First-principles data

ωB97X-D3(BJ) run on the gas-phase oxidative addition Pt(CH3)2(CO) + HCl → PtH(CH3)2Cl(CO) (remark: a species has a lower, rearranged form) finished: Hirshfeld charge on the Pt in the product = 0.40 e
ωB97X-D3(BJ) run on gas-phase oxidative addition of NH3 to Pt(CH3)2(CO)2 to form PtH(CH3)2(NH2)(CO)2 finished: Hirshfeld charge on the Pt in the product = 0.45 e
ωB97X-D3(BJ) run on the gas-phase oxidative addition Pt(PF3)3 + H2 → PtH2(PF3)3 (remark: the path may end in a higher isomer of the product) finished: Hirshfeld charge on the Pt in the product = 0.06 e
ωB97X-D3(BJ) run on the gas-phase oxidative addition PtCl2(CO) + CH4 → PtH(CH3)Cl2(CO) (remark: a species has a lower, rearranged form) finished: Hirshfeld charge on the Pt in the product = 0.46 e